| compound | space group | case | theory | remark | result |
|---|---|---|---|---|---|
| Ge–W pair (neutral atoms, isolated) | - | lowest state found, E(AB) − E(A) − E(B) | scalar-relativistic LDA | not checked against measurements; lacks spin-orbit coupling, which matters here | pair potential V(r) at r = 1.6 Å 8.076 eV; pair potential V(r) at r = 1.8 Å 0.361 eV; pair potential V(r) at r = 2 Å -2.800 eV; pair potential V(r) at r = 2.2 Å -3.757 eV |
| W at the (20-21)[1-210] symmetric tilt grain boundary in hcp Ru | - | substituting for Ru, 4.18 solute atoms per nm² | r²SCAN + Landauer transport | this method missed its lab check on pure metals' clean boundaries; may not be converged | added area-specific resistance vs. the undoped boundary 0.091 fΩ m²; RA product 0.557 fΩ m²; R̄ 45.6 %; conductance per area from the Landauer formula 0.8176 ×10¹⁵ S/m² |
| Si4O5N2 on Si(001) | - | Si dangling bond (backed by three Si, a centre of the Pb family) near the interface, 0.9 Å into the Si from interface 1, total charge +1, reaction: among the atoms of Si-H + H in a bond of the channel, a step that breaks Si-H and Si-H and forms Si-Si and H-H | HISS + transition-state theory with a kT/h prefactor | one path at one site in one model; a more direct path may be much lower; the H2 is bound to the site; the same calculation in HSE06 missed its lab check | base-10 logarithm of the zero-point-corrected forward rate in s⁻¹ at 125 °C -1.9; base-10 logarithm of the zero-point-corrected forward rate in s⁻¹ at 400 °C 4.4 |
| clean Si-Co-Si trilayer-terminated CoSi2(111) | - | surface Si atom (bonded to 3 Co and 3 Si, and to Cl of the adsorbate; 0.1 Å below the adsorbate-free surface's top heavy atom) beside reacted GeCl4 (split into Cl3Ge (on Co and Si) and Cl (on Co and Si)), adsorbate coverage of 0.91 per nm² | PBEsol ΔSCF on r²SCAN+rVV10 geometries | its lab check passed, but had no case like this; other products may be lower | binding energy Eb of the silicon 2p3/2 level with respect to the Fermi energy after calibration to one experimental line 99.74 eV; silicon 2p3/2 core-electron binding energy shift (ΔCEBE) from the same level in the substrate 0.16 eV |
| hydroxyl-terminated MgO(111) slab (13.1 bridging OH/nm²) that has adsorbed 1.1 HF/nm² | - | lateral cell area of 0.92 nm² | HSE06//r²SCAN+rVV10 | a rebuilt layer, which a real surface needn't reach | vacuum level offset between the modified and unmodified surfaces (modified minus unmodified), referenced to the bulk-like region of the slab 0.48 eV |
| periodic bulk crystal of MnO | R-3m | etch reaction MnO(s) + 2 Hacac(g) → Mn(acac)2(g) + H2O(g) | HSE06-D3(BJ)//r²SCAN+rVV10 | only r2SCAN+rVV10 has a lab check's verdict | overall reaction energy per atom removed 0.21 eV |
| free-standing Hf0.5Zr0.5O2 slab (parent phase: tetragonal P42/nmc, orientation: (112), cation layers: 8) | - | 3 NH-for-O substitution(s) per 37 Å² surface cell on each side, layer-by-layer Hf/Zr ordering, indices of the 3.6 × 3.6 × 5.2 Å bulk cell | r²SCAN on r²SCAN+rVV10 geometries | not checked against measurements | surface formation energy (mean of both faces, relative to the crystal and free NH3 and H2O at 0 K) 2.88 J/m^2; ΔE vs. bulk m-phase (P21/c) and free NH3 and H2O at 0 K 938.2 meV per cation; energy of the parent bulk crystal relative to the bulk monoclinic (P21/c) phase 114.1 meV per cation |
| reaction Ni(CO)3* → Ni(CO)2* + CO* on Al/Ni-terminated NiAl(110) precovered with 5.3 Al(CH3) per nm² | - | simulation cell of 0.94 nm² in the surface plane | RPBE//rev-vdW-DF2 | this method puts whole depositions too far uphill | energy of reaction with all species adsorbed separately -1.10 eV |
| H-terminated Si(001)-(2×1) | - | band of the wag of GeH2 bonded to two Si (mixed with the twist of GeH2 bonded to two Si; one mode per cell) at the reacting site before the step H* + H* → H2(g) (with both atoms from the first of two neighbouring top atoms that aren't dimerised (SiH-H and GeH-H); each site atom also has an outer H), lateral cell size 2.4 nm² | DFT-PBEsol | not checked against measurements | IR intensity per cell from the dynamic dipole normal to the surface 0.0 km/mol |
| bare (100) face of TiN | - | C atom (bonded to 3 H and Si; one of 3 alike) of intact adsorbed trimethyl(pyrrolidino)silane, adsorbate coverage of 0.86 per nm² | r²SCAN ΔSCF on r²SCAN+rVV10 geometries | not checked against measurements; the hole is probably overscreened in this small cell | core-level C 1s binding-energy shift (relative to C bonded to 3 H and Si in gaseous SiMe3(NC4H8), after adding the adsorbate-free surface's work function) -1.22 eV; final-state (screening) part of the C 1s shift (relative to C bonded to 3 H and Si in gaseous SiMe3(NC4H8), after adding the adsorbate-free surface's work function) -2.10 eV |
| wurtzite ZnO with Ca on 8.33% of the cation sites | - | (0001) film at -2% biaxial strain, one quasi-random Zn44Ca4O48 cell | DFT (LDA) | the same calculation in r2SCAN+rVV10 missed its lab check | in-plane optical dielectric constant (perpendicular to c) 4.70; ion-clamped dielectric constant parallel to c 4.86 |
| Ti–O bond cleavage in Ti(OH)3-OTi(OH)3 (a cluster model of TiO2) by HF together with H3O⁺ in aqueous solution | - | pathway with the new ligand coordinating to the metal first, 3 additional explicit waters, preformed etchant complex at 1 mol/L | ωB97M-V/SMD//B3LYP-D4 | this method missed its lab check; the metal has fewer neighbors than in many solids, so may react far more easily than its film; the metal may hold too few waters; ωB97M-V's barriers on metals are below measured ones; forms with a further bridge, which can be much lower, were left out | contribution of the gas-phase electronic energy to Δ‡G at T = 25 °C 74.1 kJ mol⁻¹; implicit solvation term in ΔG‡ (25 °C) -15.6 kJ mol⁻¹; ZPE correction to the activation free energy at 25 °C -7.1 kJ mol⁻¹; finite-temperature enthalpy correction to the Gibbs free energy barrier (without ZPVE) at 25 °C -1.8 kJ mol⁻¹; entropic contribution (−TΔS‡) to the Gibbs free energy of activation at 25 °C 3.3 kJ mol⁻¹ |